| compound | space group | system | method | computed VBM–CBM gap [eV] | expt. |
|---|---|---|---|---|---|
| cadmium diarsenide | I4122 | +0.8% (100) biaxial strain | r²SCAN | 0.52 | unstrained CdAs2 (tetragonal, I4122): band gap 1.0 eV |
| Cr2Ge4SeTe5 | C2/m | - | GGA-PBEsol | 0.00 | - |
| Pu2Rh2In | P4/mbm | +4.5% shear strain between [110] and [001] | LDA | 0.00 | - |
| C13H12N2O2 | P-1 | +2.4% biaxial strain in the (001) plane, other dimensions held | rVV10 | 2.16 | - |
| Ge2H4O2SSe | Pc | - | HSE | 3.24 | - |
| MnCo3Pd | Imm2 | -1.2% biaxial strain in the (010) plane | HSE | 0.00 | - |
| Cd3Ir2Sc3 | P-62m | - | HSE | 0.00 | - |
| Ru2WZn | P4/mmm | - | HSE12 | 0.00 | - |
| LiBa2AuAs2 | P-6m2 | - | PBEsol+D3(BJ) | 0.00 | - |
| GaIn5N3Sb3 | Pmm2 | - | HSE | 0.00 | - |
| arsenic dioxide | Pmna | - | r2SCAN+rVV10 | 0.00 | - |
| Cd6MgZnS6Se2 | Fmm2 | +3.6% biaxial strain in the (010) plane, other dimensions held | GGA-PBEsol | 0.79 | - |
| Lu2CCl2 | R-3m | -2% uniaxial strain along [1-100] | HSE06+D3(BJ) | 1.58 | - |
| AlNaS2 | I-42d | constrained to the AgAlS2 lattice | LDA | 3.69 | - |
| Ge4Ir3Nd2Rh | P-4m2 | at 5 gigapascals | vdW-DF-cx | 0.00 | - |
| bismuth oxide fluoride | R-3m | sheared by +3% between the [1-100] and [0001] axes | HSE06+D3 | 4.28 | unstrained BiOF (P4/nmm): band gap 3.6 eV (approximate value) |